First-principles data

DFT-LDA run on Mg-Hf codoped zincblende Al0.75Sc0.25N with 8.33% and 8.33% of the cations replaced, respectively, unstressed, disorder represented by a single Al28Sc12Hf4Mg4N48 quasirandom cell (remark: not checked against measurements) finished: energy relative to the wurtzite phase = 117.2 meV per formula unit